Simulation summary

Formula	Symmetry	Functional	Result
Cs6BaBr8	R-3	r2SCAN+rVV10	shortest Ba–Br bond length 3.19 Å; shortest Cs–Br bond length 3.59 Å
Ca6Mg5Ga	Immm	DFT-r2SCAN	shortest Ca–Ga bond length 3.23 Å; shortest Ca–Mg bond length 3.33 Å
BaSr4Ca3	P4/nmm	DFT-r2SCAN	shortest Ba–Ca bond length 3.99 Å; d_NN(Ca–Ca) 3.99 Å; shortest Sr–Ca bond length 4.00 Å; d_NN(Sr–Sr) 4.16 Å
Ti5WAl4	P4/mmm	DFT-r2SCAN	shortest Ti–Al bond length 2.74 Å; shortest Ti–W bond length 2.74 Å
Ba5Ag3	I4/mcm	DFT-r2SCAN	d_NN(Ag–Ag) 2.89 Å; shortest Ba–Ag bond length 3.53 Å
CaLa8Y2	C2/m	DFT-r2SCAN	d_NN(La–La) 3.60 Å; shortest La–Y bond length 3.64 Å; shortest Ca–La bond length 3.79 Å
K3PaBr6	P21/c	r2SCAN+rVV10	shortest Pa–Br bond length 2.93 Å; shortest K–Br bond length 3.16 Å
SrPdAu2Ge	Imm2	DFT-r2SCAN	shortest Pd–Ge bond length 2.48 Å; shortest Au–Ge bond length 2.52 Å; shortest Sr–Au bond length 3.25 Å
Tl2CuMnS4	Fddd	DFT-r2SCAN	shortest Mn–S bond length 2.12 Å; shortest Cu–S bond length 2.29 Å; shortest Tl–S bond length 3.19 Å
Ta3VRu2	P4/mmm	DFT-r2SCAN	shortest Ta–V bond length 2.69 Å; shortest Ta–Ru bond length 2.71 Å
Ti2Ni4GaAl	P4/mmm	DFT-r2SCAN	shortest Ni–Al bond length 2.52 Å; shortest Ti–Ni bond length 2.52 Å; shortest Ni–Ga bond length 2.54 Å
CoCuSb	P4/nmm	DFT-r2SCAN	shortest Co–Cu bond length 2.56 Å; shortest Co–Sb bond length 2.62 Å
Rb2GaPuBr6	P21/c	r2SCAN+U	shortest Pu–Br bond length 2.87 Å; shortest Ga–Br bond length 3.06 Å; shortest Rb–Br bond length 3.46 Å
LaNi	Pnma	DFT-r2SCAN	d_NN(Ni–Ni) 2.61 Å; shortest La–Ni bond length 2.89 Å
CsRb2ScCl6	P21/c	r2SCAN+rVV10	shortest Sc–Cl bond length 2.49 Å; shortest Rb–Cl bond length 3.20 Å; shortest Cs–Cl bond length 3.32 Å
La6SnSe5	C2/m	r2SCAN+rVV10	shortest La–Se bond length 3.04 Å; shortest La–Sn bond length 3.14 Å
In2Bi	Cmcm	r2SCAN+rVV10	shortest In–Bi bond length 3.09 Å; d_NN(In–In) 3.09 Å
C12H18Dy2N2NiO20	P-1	r2SCAN+U+rVV10	shortest H–O bond length 0.97 Å; shortest N–H bond length 1.01 Å; shortest H–C bond length 1.09 Å; shortest C–O bond length 1.25 Å; shortest Ni–O bond length 2.05 Å; shortest Dy–O bond length 2.25 Å
Pr2CuO4	Cmce	r2SCAN+U	shortest Cu–O bond length 1.91 Å; shortest Pr–O bond length 2.33 Å
Rb3NpSb2Te6	C2/m	r2SCAN+rVV10	shortest Sb–Te bond length 3.10 Å; shortest Np–Te bond length 3.17 Å; shortest Rb–Te bond length 3.60 Å
Y4AuSe3	Cmmm	DFT-r2SCAN	shortest Y–Au bond length 2.86 Å; shortest Y–Se bond length 2.91 Å
C8H24Br3N4O4Pd	C2	r2SCAN+rVV10	shortest H–O bond length 0.97 Å; shortest N–H bond length 1.03 Å; shortest H–C bond length 1.09 Å; shortest N–Pd bond length 2.06 Å; shortest H–Br bond length 2.24 Å; shortest Pd–Br bond length 2.58 Å
Sc3NiZn2	P4/mmm	DFT-r2SCAN	shortest Sc–Ni bond length 2.75 Å; shortest Sc–Zn bond length 2.86 Å
VMoB2	Pmc21	DFT-r2SCAN	d_NN(B–B) 1.82 Å; shortest V–B bond length 2.25 Å; shortest Mo–B bond length 2.28 Å
NaAgZnCl4	Imma	DFT-r2SCAN	shortest Zn–Cl bond length 2.29 Å; shortest Ag–Cl bond length 2.73 Å; shortest Na–Cl bond length 2.76 Å
KNbOBr2Cl2	C2	r2SCAN+rVV10	shortest Nb–O bond length 1.76 Å; shortest Nb–Cl bond length 2.41 Å; shortest Nb–Br bond length 2.55 Å; shortest K–Cl bond length 3.20 Å
Th2AlSi2	Immm	DFT-r2SCAN	d_NN(Si–Si) 2.47 Å; shortest Al–Si bond length 2.69 Å; shortest Th–Si bond length 3.11 Å
TbMnO4	I41/amd	r2SCAN+U	shortest Mn–O bond length 1.69 Å; shortest Tb–O bond length 2.32 Å
C12H14Cl6N2Pu	P-1	r2SCAN+rVV10	shortest N–H bond length 1.03 Å; shortest H–C bond length 1.08 Å; d_NN(C–C) 1.38 Å; shortest H–Cl bond length 2.25 Å; shortest Pu–Cl bond length 2.58 Å
AgSb4Te7	P-3m1	r2SCAN+rVV10	shortest Ag–Te bond length 2.94 Å; shortest Sb–Te bond length 2.99 Å
ScTiPt6	P4/mmm	DFT-r2SCAN	d_NN(Pt–Pt) 2.75 Å; shortest Ti–Pt bond length 2.75 Å; shortest Sc–Pt bond length 2.79 Å
SrMgPd2Ga	I-4m2	DFT-r2SCAN	shortest Mg–Pd bond length 2.61 Å; shortest Pd–Ga bond length 2.61 Å; shortest Sr–Pd bond length 3.32 Å